Computed values

We ran HISS on Mg4ZnSn3(110) (P4/mmm) (4.5 Å film) (remark: doubtful) and found that its mean density of states in a window of roughly ±0.2 eV centred on EF is 0.385 states/eV per atom.
When the (101) surface of TiTa4Mo5 (P4/mmm) (9.4 Å film) is calculated with r²SCAN+SOC (remark: doubtful), the mean density of states in a window of roughly ±0.2 eV centred on EF is 0.843 states/eV per atom.